Simulation summary

Compound	Symmetry	Method	Result
SnZrHf	I4mm, no. 107	DFT (r2SCAN)	intrinsic resistivity at 300 K 45 μΩ·cm
ZnY₂GeO₆	R3, no. 146	r2SCAN+D3(BJ)-ATM	softest optical mode frequency at q = 0 (negative if unstable) 143.6 cm-1; mean electronic dielectric constant ε∞ 4.187; n_avg (long-wavelength limit, mean over directions) 2.046; refractive index difference ne − no -0.064